The point defect Se_Cl (next to 6 K) in K2NaCl3 (space group P-3m1) (+1.5% biaxial strain in the (0001) plane (cubic {111}), 16.7% Se substitution) was studied in SCAN, where its net spin magnetisation per cell equals 1 μB and its maximum spin magnetic moment on a single atom equals 0.429 μB.
Within HSE06, the point defect Co_Cr in spinel CdCr2S4 (with 12.5% cobalt) is found to have a net spin magnetisation per cell of 21 μB and a maximum spin magnetic moment on a single atom of 3.115 μB.
Within HSE06, a neutral Fe vacancy in CaFeOS (space group P63mc) (32-atom cell) (remark: not the ground state) is found to have a net spin magnetisation per cell of 30 μB and a maximum spin magnetic moment on a single atom of 3.549 μB.
The point defect V_Sr (q = 0) in SrHfO3 (space group Pnma) (40 atoms per supercell) was studied in PBEsol, where its net spin magnetisation per cell equals 2 μB and its maximum spin magnetic moment on a single atom equals 0.155 μB.
Within PBE, the point defect O_N (next to 3 Si and 1 Zn) in ZnSiN2 (space group P3m1) (1 in every 18 substituted) (remark: doubtful) is found to have a net spin magnetisation per cell of 0.333 μB and a maximum spin magnetic moment on a single atom of 0.014 μB.
P substituting for Se (site 1 of 2) in Cd5S3Se2 (space group Cm) (1 in 6) was studied in PBEsol (remark: doubtful: the moment doesn't fit the electron count, so bands are partly filled on this k-mesh), where its net spin magnetisation per cell equals 0.556 μB and its maximum spin magnetic moment on a single atom equals 0.080 μB.
Within PBE, the point defect Ba_Rb in CsCl-type RbI (1 in every 16 substituted) (remark: doubtful) is found to have a net spin magnetisation per cell of 0.250 μB and a maximum spin magnetic moment on a single atom of 0.253 μB.
Within PBEsol, the point defect Ti_Lu (site 1 of 2) in LuGaO3 (space group P63cm) (1 in every 6 substituted) (remark: doubtful: the moment doesn't fit the electron count, so bands are partly filled on this k-mesh) is found to have a net spin magnetisation per cell of 0.813 μB and a maximum spin magnetic moment on a single atom of 0.532 μB.
A neutral Lu vacancy in LuNbO4 (space group P2/c) (24-atom cell) was studied in r2SCAN, where its net spin magnetisation per cell equals 3 μB and its maximum spin magnetic moment on a single atom equals 0.451 μB.
The point defect N_i (q = 0) in ScInGaN3 (space group Imm2) (30-atom simulation cell, -2.4% equibiaxial strain parallel to (001), a {001} plane of the underlying tetragonal lattice) was studied in LDA, where its net spin magnetisation per cell equals 1 μB and its maximum spin magnetic moment on a single atom equals 0.351 μB.
Within LDA, the point defect Ga_Si (site 1 of 2) in SiC (space group P-6m2) (1 in every 18 substituted) (remark: doubtful) is found to have a net spin magnetisation per cell of 0.015 μB and a maximum spin magnetic moment on a single atom of 0.001 μB.
Within PW91, the point defect Ta_Sn in SnSiO4 (space group I41/amd) (with 25% tantalum) (remark: doubtful) is found to have a net spin magnetisation per cell of 0.315 μB and a maximum spin magnetic moment on a single atom of 0.059 μB.